rhombohedral aluminium selenate (R-3) by r2SCAN + SOC → valence-band spin splitting 0.00 meV, spin-splitting parameter α of the valence band 0.00 eV Å, SOC-induced conduction-band spin splitting 0.00 meV, conduction band spin splitting parameter α_c 0.00 eV Å
Ca4Al6WO16 (I-4) by r2SCAN + SOC → valence-band spin splitting 0.00 meV, SOC-induced conduction-band spin splitting 0.00 meV
rhombohedral PbTlSeCl (R3m) by r2SCAN + SOC → valence-band spin splitting 37 meV, spin-splitting parameter α of the valence band 0.64 eV Å, SOC-induced conduction-band spin splitting 79 meV, conduction band spin splitting parameter α_c 1.3 eV Å
trigonal InGeO3 (P-31m) by r2SCAN + SOC → valence-band spin splitting 0.00 meV, spin-splitting parameter α of the valence band 0.00 eV Å, SOC-induced conduction-band spin splitting 0.00 meV, conduction band spin splitting parameter α_c 0.00 eV Å
SrPS4 (P-1) by r2SCAN + SOC → valence-band spin splitting 0.00 meV, spin-splitting parameter α of the valence band 0.00 eV Å, SOC-induced conduction-band spin splitting 0.00 meV, conduction band spin splitting parameter α_c 0.00 eV Å
triclinic TlS3Cl (P-1) by r2SCAN + SOC → valence-band spin splitting 0.00 meV, spin-splitting parameter α of the valence band 0.00 eV Å, SOC-induced conduction-band spin splitting 0.00 meV, conduction band spin splitting parameter α_c 0.00 eV Å
orthorhombic AcRb3O3 (Imma) by r2SCAN + SOC → valence-band spin splitting 0.00 meV, spin-splitting parameter α of the valence band 0.00 eV Å, SOC-induced conduction-band spin splitting 0.00 meV, conduction band spin splitting parameter α_c 0.00 eV Å
orthorhombic cadmium metastannate (Pnma) by r2SCAN + SOC → valence-band spin splitting 0.00 meV, spin-splitting parameter α of the valence band 0.00 eV Å, SOC-induced conduction-band spin splitting 0.00 meV, conduction band spin splitting parameter α_c 0.00 eV Å
C6H8CaN2O8S2 (P-1) by r2SCAN + SOC → valence-band spin splitting 0.00 meV, spin-splitting parameter α of the valence band 0.00 eV Å, SOC-induced conduction-band spin splitting 0.00 meV, conduction band spin splitting parameter α_c 0.00 eV Å
Li2CaHgCl6 (R3) by r2SCAN + SOC → valence-band spin splitting 3 meV, SOC-induced conduction-band spin splitting 0.00 meV
tetragonal K3RbTe2 (P-4m2) by r2SCAN + SOC → valence-band spin splitting 0.00 meV, SOC-induced conduction-band spin splitting 0.00 meV
tetragonal CaLi2GeSe4 (I-42m) by r2SCAN + SOC → valence-band spin splitting 0.00 meV, spin-splitting parameter α of the valence band 0.07 eV Å, SOC-induced conduction-band spin splitting 0.00 meV
rhombohedral PbCa3Cl8 (R-3m) by r2SCAN + SOC → valence-band spin splitting 0.00 meV, spin-splitting parameter α of the valence band 0.00 eV Å, SOC-induced conduction-band spin splitting 0.00 meV, conduction band spin splitting parameter α_c 0.00 eV Å
Rb2Ca2AsP (P4mm) by r2SCAN + SOC → valence-band spin splitting 0.00 meV, SOC-induced conduction-band spin splitting 0.00 meV
Tl4USe5 (I4/m) by r2SCAN + SOC → valence-band spin splitting 0.00 meV, spin-splitting parameter α of the valence band 0.00 eV Å, SOC-induced conduction-band spin splitting 0.00 meV, conduction band spin splitting parameter α_c 0.00 eV Å
monoclinic CaC2O4N4H6 (P21/c) by r2SCAN + SOC → valence-band spin splitting 0.00 meV, spin-splitting parameter α of the valence band 0.00 eV Å, SOC-induced conduction-band spin splitting 0.00 meV, conduction band spin splitting parameter α_c 0.00 eV Å
cubic AgLaFr2Br6 (Fm-3m) by r2SCAN + SOC → valence-band spin splitting 0.00 meV, spin-splitting parameter α of the valence band 0.00 eV Å, SOC-induced conduction-band spin splitting 0.00 meV, conduction band spin splitting parameter α_c 0.00 eV Å
monoclinic HfMgK2S4 (P2/m) by r2SCAN + SOC → valence-band spin splitting 0.00 meV, spin-splitting parameter α of the valence band 0.00 eV Å, SOC-induced conduction-band spin splitting 0.00 meV, conduction band spin splitting parameter α_c 0.00 eV Å
monoclinic AlCuI2Cl2 (C2) by r2SCAN + SOC → valence-band spin splitting 4 meV, spin-splitting parameter α of the valence band 0.10 eV Å, SOC-induced conduction-band spin splitting 0.00 meV, conduction band spin splitting parameter α_c 0.09 eV Å
monoclinic CdBrF (P21/m) by r2SCAN + SOC → valence-band spin splitting 0.00 meV, spin-splitting parameter α of the valence band 0.00 eV Å, SOC-induced conduction-band spin splitting 0.00 meV, conduction band spin splitting parameter α_c 0.00 eV Å
RbAgTe (Pmma) by r2SCAN + SOC → valence-band spin splitting 0.00 meV, spin-splitting parameter α of the valence band 0.00 eV Å, SOC-induced conduction-band spin splitting 0.00 meV, conduction band spin splitting parameter α_c 0.00 eV Å
triclinic Ag(C6H6N4)(PF6) (P-1) by r2SCAN + SOC → valence-band spin splitting 0.00 meV, spin-splitting parameter α of the valence band 0.00 eV Å, SOC-induced conduction-band spin splitting 0.00 meV, conduction band spin splitting parameter α_c 0.00 eV Å
NaBa4Ge3S10Cl (P63) by r2SCAN + SOC → valence-band spin splitting 7 meV, spin-splitting parameter α of the valence band 0.09 eV Å, SOC-induced conduction-band spin splitting 0.00 meV
cubic Ir3Si7 (Im-3m) by r2SCAN + SOC → valence-band spin splitting 0.00 meV, spin-splitting parameter α of the valence band 0.00 eV Å, SOC-induced conduction-band spin splitting 0.00 meV, conduction band spin splitting parameter α_c 0.00 eV Å